DFT results

Fe2CoB2 (space group P4/mbm) by DFT (r2SCAN) → interband contribution to ε2 at 0.5 eV 45, interband contribution to ε2 at 0.75 eV 43, interband contribution to ε2 at 1 eV 39, interband contribution to ε2 at 1.25 eV 29, interband contribution to ε2 at 1.5 eV 21, interband contribution to ε2 at 2 eV 19
AuNb2S6 (space group C2/m) by r2SCAN+rVV10 → interband contribution to ε2 at 0.5 eV 17, interband contribution to ε2 at 0.75 eV 12, interband contribution to ε2 at 1 eV 8.0, interband contribution to ε2 at 1.25 eV 7.3, interband contribution to ε2 at 1.5 eV 5.4, interband contribution to ε2 at 2 eV 5.7
Sc6As3PS2 (space group C2/m) by DFT (r2SCAN) → interband contribution to ε2 at 0.5 eV 3.2, interband contribution to ε2 at 0.75 eV 0.96, interband contribution to ε2 at 1 eV 1.4, interband contribution to ε2 at 1.25 eV 3.5, interband contribution to ε2 at 1.5 eV 5.4, interband contribution to ε2 at 2 eV 7.5
ordered Sr0.5Ca0.5Cu2 (space group Immm) by DFT (r2SCAN) → interband contribution to ε2 at 0.5 eV 61, interband contribution to ε2 at 0.75 eV 19, interband contribution to ε2 at 1 eV 11, interband contribution to ε2 at 1.25 eV 16, interband contribution to ε2 at 1.5 eV 14, interband contribution to ε2 at 2 eV 8.9
TiWGe (space group Pnma) by DFT (r2SCAN) → interband contribution to ε2 at 0.5 eV 69, interband contribution to ε2 at 0.75 eV 42, interband contribution to ε2 at 1 eV 33, interband contribution to ε2 at 1.25 eV 28, interband contribution to ε2 at 1.5 eV 23, interband contribution to ε2 at 2 eV 24
YbSn (space group P4/mmm) by DFT (r2SCAN) → interband contribution to ε2 at 3 eV 12, interband contribution to ε2 at 5 eV 6.7
LaIr6Si4 (space group P-6m2) by DFT (r2SCAN) → interband contribution to ε2 at 0.5 eV 36, interband contribution to ε2 at 0.75 eV 28, interband contribution to ε2 at 1 eV 22, interband contribution to ε2 at 1.25 eV 22, interband contribution to ε2 at 1.5 eV 20, interband contribution to ε2 at 2 eV 18
Sc2SiSe (space group R-3m) by DFT (r2SCAN) → interband contribution to ε2 at 3 eV 9.9, interband contribution to ε2 at 5 eV 7.8